Calculated properties

crystal & case & functional & remark & result \\
\hline
ZrO$_{2}$ with the monoclinic P21/c structure and dual cation substitution by Y (6.25%) and Mo (3.12%) & cell and ions relaxed to zero stress, single Zr$_{29}$Y$_{2}$MoO$_{64}$ SQS cell & DFT-LDA & not checked against measurements & shortest cell edge in the pseudocubic setting 5.094 Å; intermediate edge length of the pseudocubic cell 5.191 Å; longest pseudocubic lattice constant 5.244 Å \\
amorphous In-Ga oxide (In:Ga = 2:1) & O atom (bonded to 3 In and 1 Ga at 2.14 to 2.29 Å), defect-free, quenched sample 3 & HSE06 on r2SCAN geometries & such values missed their lab check; a learned potential made the glass & ¹⁷O C_Q 3.11 MHz \\